Simulation summary

Within G0W0 with spin-orbit coupling, InSiSe$_3$ (R-3) is found to have a theoretical band gap of 1.74 eV. Within r2SCAN, AgCuIn2S4 (I-4) is found to have a volume of 22.8 Å³/atom. Within r²SCAN+rVV10, Cs$_2$LiAlCl$_6$ (P-3m1) is found to have a density of 3.26 g/cm³, an energy above competing phases of -18 meV/atom and a cohesive energy of 3.68 eV/atom. Within r²SCAN+U, FeAl$_2$V$_3$O$_{12}$ (C2/m) is found to have a bulk modulus of 164 GPa. Within HSE06, Al$_2$RhTa$_3$O$_6$F$_{12}$ (P-3) is found to have a theoretical least direct gap of 4.52 eV and a theoretical band gap with spin-orbit coupling of 4.51 eV. Within optB86b-vdW, PoSe2 (P-3m1) is found to have a density of 7.05 g/cm³. AlAsO$_4$ (P3$_2$21) was studied in an optimally tuned hybrid (PBE-based), where its tuned share of exact exchange at short range equals 34.7 % and its spread of the Wannier function that it's tuned on equals 1.44 Å². The (001) surface of Ti2Ag5B2 (Pmmn) was studied in r2SCAN, where its surface energy equals 1.02 J/m2.